DFT results

Within HSE06 with spin–orbit coupling, MgS0.125Se0.0625Te0.8125/MgTe on MgS0.125Se0.0625Te0.8125(001) is found to have a conduction-band edge of the second layer above that of the first layer of 0.254 eV, a valence-band edge of the first layer above that of the second layer of -0.101 eV, a theoretical band gap of the first layer of 2.87 eV and a theoretical band gap of the second layer of 3.02 eV.

Within HSE06 with spin–orbit coupling, the Hg<sub>0.125</sub>Zn<sub>0.4375</sub>Cd<sub>0.4375</sub>S<sub>0.4375</sub>Te<sub>0.5625</sub>/MgS<sub>0.25</sub>Se<sub>0.4375</sub>Te<sub>0.3125</sub> heterojunction grown on ZnTe(001) is found to have a conduction-band edge of the second layer above that of the first layer of 0.814 eV, a valence-band edge of the first layer above that of the second layer of 0.741 eV, a theoretical band gap of the first layer of 1.24 eV and a theoretical band gap of the second layer of 2.80 eV.

Within HSE06 with spin–orbit coupling, the AlGaAs (Al content 37.5%)/In<sub>0.0625</sub>Al<sub>0.9375</sub>As<sub>0.9375</sub>P<sub>0.0625</sub> heterojunction grown on GaAs(001) is found to have a conduction-band edge of the second layer above that of the first layer of -0.198 eV, a valence-band edge of the first layer above that of the second layer of 0.317 eV, a theoretical band gap of the first layer of 1.81 eV and a theoretical band gap of the second layer of 1.93 eV.

the CdSSe (Se content 81.25%)/InAs<sub>0.1875</sub>P<sub>0.75</sub>Sb<sub>0.0625</sub> heterojunction grown on GaSb(110) was studied in HSE06 with spin–orbit coupling (remark: this method failed a lab check: barrier for electrons), where its conduction-band edge of the second layer above that of the first layer equals -0.104 eV.